DFT results

the reaction (Cp)* → CHCHCHCHCH* on Ir(111); r2SCAN+rVV10//rev-vdW-DF2 (remark: the same calculation in rev-vdW-DF2 missed its lab check); transition-state energy relative to the adsorbed reactant: 1.17 eV